Simulation summary

At the HSE06+D3 level, SeO3 [Cmcm, no. 63] (at a pressure of 4 GPa) shows a calculated minimum direct band gap of 3.889 eV. According to MACE-MPA-0 (machine-learned potential), Al4GaAsSb4 [Cm, no. 8] has an elastic-constant Debye temperature T_D of 269.2 K. At the HSE06 level, SnCo2Mg [P4/mmm, no. 123] shows a calculated E_g of 0.00 eV. According to PBEsol, In4Pd3 [C2/m, no. 12] has a volume of 20.7 Å3/atom. According to GLLB-SC, Sr2AsBr [R-3m, no. 166] has a calculated E_g of 3.25 eV. At the HSE06+D3 level, HgI [I4/mmm, no. 139] shows a calculated minimum direct band gap of 2.760 eV and a hole effective mass (harmonic mean over directions) of 0.664 m₀. According to PBEsol, Ga3Ir3Fe3Ti2Hf [Imm2, no. 44] has a volume of 13.5 Å3/atom. According to r²SCAN, Zn3Hg2Se4Te [R3m, no. 160] (at a pressure of 2 GPa) has a calculated minimum direct band gap of 0.212 eV.